First-principles data

[r²SCAN] CaF2 in I4/mmm, no. 139, neutral H interstitial defect, under +1.5% of biaxial strain in the (001) plane, 24-atom cell: total magnetic moment per cell = 1 μB, largest on-site spin moment = 0.379 μB
[LDA] ZrTi3Si3Ge in Pm, no. 6, substitutional Sb impurity at the Si site (site 2 of 3), under +2.4% of biaxial strain in the (001) plane (on the ordered crystal's own axes), 16.7% Sb: density of states within about 0.4 eV of the Fermi energy = 0.512 states/eV per atom